According to r2SCAN meta-GGA, monoclinic Pt3RhNb4 (C2/m, no. 12) has an optical dielectric constant (real part, 633 nm) of -6.4 and an optical dielectric constant (imaginary part, 633 nm) of 36.